## WSSe (space group P-3m1, #164), 2D sheet, number of layers: 1
r2SCAN+rVV10 results
remark: doubtful
CBM depth below vacuum: 3.33 eV

## open-framework Si (Si24), (001) facet, H-passivated thin film, t = 12.8 Å
DFT-PBEsol results
CBM depth below vacuum: 3.93 eV